Simulation summary

[MS-B86bl] tetragonal Hf3Mn2Pd (#123), (101) facet, 9.0 Å film: total magnetic moment per atom = 0.42 μB/atom
[r2SCAN meta-GGA] tetragonal MnW4 (#87), (100) facet, 6.9 Å film: total magnetic moment per atom = 0.60 μB/atom
[r2SCAN meta-GGA] tetragonal Ni5PV (#123): total magnetic moment per atom = 0.24 μB/atom
[r2SCAN meta-GGA] tetragonal Al2Au2Dy (#129): total magnetic moment per atom = 0.94 μB/atom
[DFT (PBEsol)] monoclinic CFe2Sc2Sn2 (#12), (010) facet, 5.1 Å film: total magnetic moment per atom = 0.33 μB/atom
[r2SCAN meta-GGA] tetragonal GaMnNi2 (#139), (100) facet, 3.7 Å film: total magnetic moment per atom = 1.19 μB/atom
[DFT (PBEsol)] hexagonal Mn3N (#187), (11-20) facet, 6.4 Å film (remark: doubtful): total magnetic moment per atom = 0.60 μB/atom
[HSE06 hybrid DFT] Pd8Au3, (100) film, about 8 Å thick ({510} on the underlying cubic axes), with Ni for the outermost Pd: total magnetic moment per atom = 0.28 μB/atom
[DFT-LDA] cubic CoMo3 (#223): total magnetic moment per atom = 0.24 μB/atom
[HSE06 hybrid DFT] trigonal Co2CuNi (#156), (11-20) facet, 3.7 Å film: total magnetic moment per atom = 1.23 μB/atom
[r2SCAN meta-GGA] monoclinic Co7Ga3 (#12), (010) facet, 6.0 Å film: total magnetic moment per atom = 1.12 μB/atom
[MVS] BaCuCrAs2 (I-4m2), (100) surface, 4.1 Å film: total magnetic moment per atom = 0.60 μB/atom
[r2SCAN meta-GGA] monoclinic Co7IrNi2 (#12), (110) facet, 9.8 Å film: total magnetic moment per atom = 1.58 μB/atom
[DFT-LDA] cubic Ni3Rh (#221), (111) facet, 8.2 Å film: total magnetic moment per atom = 0.64 μB/atom
[r2SCAN meta-GGA] tetragonal BaMnP2Ru (#119), (100) facet, 5.8 Å film: total magnetic moment per atom = 0.56 μB/atom
[HSE06 hybrid DFT] cubic Co3RuV4 (#229): total magnetic moment per atom = 0.89 μB/atom
[DFT (PBEsol)] Fe4Pd4Ni (I4/mmm), (001) surface, 7.2 Å film: total magnetic moment per atom = 1.55 μB/atom
[N12] Ti2Co3Al (Cmmm): total magnetic moment per atom = 0.28 μB/atom
[r2SCAN meta-GGA] FeRh2Co (I-4m2), (100) surface, 5.5 Å film: total magnetic moment per atom = 1.71 μB/atom
[HISS] trigonal Eu2O2S (#164), (10-11) facet, 5.9 Å film: total magnetic moment per atom = 2.40 μB/atom
[r2SCAN meta-GGA] monoclinic GaNi8Pt2 (#12), (110) facet, 10.4 Å film: total magnetic moment per atom = 0.54 μB/atom
[BEEF-vdW] tetragonal CoFe6 (#139): total magnetic moment per atom = 2.27 μB/atom
[HSE06 hybrid DFT] trigonal Li3PrSb2 (#164): total magnetic moment per atom = 0.35 μB/atom
[r2SCAN meta-GGA] V2Ga, (110) film, about 11 Å thick, with Ge for the outermost Ga: total magnetic moment per atom = 0.40 μB/atom
[HISS] Co2IrNi, (11-20) film, about 8 Å thick, with Ru for the outermost Co (remark: doubtful: the run may have ended in a false, metastable or unconverged electronic or spin state): total magnetic moment per atom = 1.44 μB/atom
[r2SCAN meta-GGA] Co3CuAl3 (Cm): total magnetic moment per atom = 0.61 μB/atom
[r2SCAN meta-GGA] MnFe2Co3 (Cmmm), (010) surface, 12.0 Å film: total magnetic moment per atom = 2.49 μB/atom
[r2SCAN meta-GGA] Heusler MnNi2Sn (#225), (110) facet, 8.4 Å film: total magnetic moment per atom = 1.16 μB/atom
[DFT (PBEsol)] orthorhombic BaCoNd2O5 (#71): total magnetic moment per atom = 0.88 μB/atom
[DFT-LDA] monoclinic InO4Os (#14): total magnetic moment per atom = 0.00 μB/atom
[HSE12s] orthorhombic FeGeMn (#59), (010) facet, 5.7 Å film: total magnetic moment per atom = 2.42 μB/atom
[rVV10] trigonal CrGa2S4 (#164), sheet, 1 layer: total magnetic moment per atom = 0.30 μB/atom